Calculated properties

PBEsol+DMFT predicts that a neutral Fe vacancy defect (next to 8 Fe) in RhFe7 (Im-3m) (supercell of 32 atoms) has a largest paramagnetic-state d-shell local moment at long times of 2.394 Bohr magnetons and a max. d-shell μ_inst of 2.694 Bohr magnetons.